{"formula": "MgZrZn3", "sg": "Cmcm", "xc": "r2SCAN", "shear modulus [GPa]": 45.6, "Young's modulus [GPa]": 116, "Poisson's ratio (μ)": 0.27, "crystal density [g/cm³]": 5.98, "bulk modulus under hydrostatic loading [GPa]": 85.1, "A^U": 0.85}